Simulation summary

Formula  Space group  Case  Method  Volume [Å³ per atom]
trigonal In3Al3NP5  P3m1  -  HISS  20.9
tetragonal ordered In0.5Sc0.5BN2  I-42m  -  GGA-PBEsol  9.6
cubic Mg3Sr  Fm-3m  -  rSCAN  28.5
Ta2V4CN2  C2  -  GGA-PBEsol  11.3
tetragonal YZnSn2  P4/nmm  biaxially strained by -1% in the (001) plane  HSE  23.0
Ta2TiB6  P6/mmm  -  r²SCAN  8.9
orthorhombic Ti3WRu4  Pmmm  -  PET-MAD-S 1.6 (machine-learned potential)  14.7
tetragonal ordered NaMg0.5Zn0.5As  P-4m2  -  BLYP+D3  21.5
tetragonal ordered In0.4Al0.6N  I-4m2  -  GGA-PBEsol  12.3
Mg5ZnO6  P-4m2  -  r²SCAN  14.4
CdPSe3  R-3  -  HSE06+D3(BJ)  23.4
hexagonal NaAgF2  P6_3/mmc  -  PET-MAD-S 1.6 (machine-learned potential)  13.2
Mg2Rh  C2/m  -  r²SCAN+rVV10  16.7
orthorhombic ZnCd2Se3  I2_12_12_1  -  PET-OMat-S (machine-learned potential)  24.7
triclinic Cd2Zn4SeS5  P1  -  Stillinger-Weber (force field)  22.0
Al3AsTe2  C2/m  -  HSE  22.2